First-principles data

LDA predicts that ordered Sn<sub>0.4</sub>Ge<sub>0.6</sub>S<sub>0.4</sub>Te<sub>0.6</sub> in Cm (-2.4% uniaxial deformation along [010], cell otherwise fixed) has a calculated E<sub>gap</sub> of 0.20 eV.
GGA-PBEsol predicts that cubic perovskite sodium magnesium trifluoride has a calculated E<sub>gap</sub> of 5.99 eV.
B3LYP predicts that CdZnSeTe in Pmm2 (-2.4% biaxial strain in the (100) plane) has a calculated E<sub>gap</sub> of 1.80 eV.
r²SCAN predicts that ordered Sn<sub>0.5</sub>Ge<sub>2.5</sub>N<sub>4</sub> in Pm (under biaxial strain of -1.2% in the (001) plane) has a calculated E<sub>gap</sub> of 2.08 eV.
HSE06@PBE gives CsH<sub>2</sub>SbO<sub>4</sub> in P2<sub>1</sub> a calculated E<sub>gap</sub> of 4.49 eV.
HSE06 gives ZrSnS<sub>4</sub> in P-3m1 (using the ZrSnSe<sub>4</sub> cell parameters) a calculated E<sub>gap</sub> of 1.89 eV.
r²SCAN predicts that ordered Zr<sub>0.2</sub>Ti<sub>0.8</sub>N in I4/m (under biaxial strain of +1% in the (001) plane) has a calculated E<sub>gap</sub> of 0.00 eV.
PBE0@PBE predicts that Mg<sub>2</sub>CdGe<sub>3</sub>O<sub>6</sub> in Cm has a calculated E<sub>gap</sub> of 3.00 eV.